Computed values

Si(111) surface with each topmost Si atom bonded to one H atom, etch step (*Si)3Si(NH2) + HF(g) → (*Si)2SiF(NH2) + *SiH (HF breaking the Si-Si back bond), in-plane cell area of 1.15 nm² by r2SCAN+rVV10 => zero-point contribution to the activation barrier measured from the adsorbed reactant -0.15 eV, ΔZPE (separated reactants → TS) -0.05 eV, zero-point energy term in the adsorption energy of the pre-reaction complex 0.1 eV, vibrational zero-point correction to the product energy with respect to the infinitely separated reactants 0.04 eV
SiO2(101) surface (α-cristobalite) bearing 4.9 OH/nm² as single silanols, reaction O-Si(OEt)3* + H2O → O-Si(OH)(OEt)2* + EtOH (co-reactant's ligand exchange; following O-H* + Si(OEt)4 → O-Si(OEt)3* + EtOH; the grafted Si is bonded to one O of the surface), surface supercell of 1.63 nm² by r2SCAN+rVV10 (remark: the saddle covers only part of the step) => ZPE contribution to the surface reaction barrier E_a, referenced to the adsorbed reactant -0.09 eV, ZPE(TS) − ZPE(separated reactants) 0.02 eV